Calculated properties

The (110) surface of IrCoAl2 (space group P4/mmm) (8.3 Å film) was studied in SevenNet-0 (machine-learned potential), where its surface energy σ equals 2.0 J/m2.